DFT results

Compound & System & Method & Remark & Ga 2p core-level binding energy shift relative to the Ga average in the defect-free film [eV] \\
\hline
amorphous gallium zinc oxide with an atomic Ga:Zn ratio of 2:1 & Ga atom (neighbours O at 1.90, 1.92, 1.93, 1.97 and 2.00 Å; nearest metal Zn at 2.96 Å; 3.78 Å from the defect) at an O vacancy (charge +2; the missing O was bonded to 2 Ga and 1 Zn; nearest metals Zn at 1.7 Å, Ga at 2.2 Å, Ga at 2.6 Å, Ga at 3.1 Å and Zn at 3.1 Å) & LAK ΔSCF on r2SCAN geometries & not checked against measurements; a learned potential made the glass; includes a lasting rearrangement of the glass; without the cell's charged background, about 0.2 eV higher per unit of positive charge & -0.13 \\
amorphous In-Ga-Zn oxide (In:Ga:Zn = 1:3:2) & Ga atom (with a share of the trapped electrons; neighbours O at 1.86, 1.87 and 1.89 Å; nearest metal In at 2.54 Å; 3.36 Å from the defect) at interstitial H (charge -1; as a hydroxyl; nearest metals Ga at 2.4 Å, Ga at 2.7 Å, Ga at 2.7 Å, In at 2.7 Å and In at 2.8 Å) & r2SCAN ΔSCF & not checked against measurements; a learned potential made the glass; metals trap two of the electrons, and in HSE06 such forms are almost never as stable as charge +1; without the cell's charged background, about 0.2 eV higher per unit of positive charge & -0.34 \\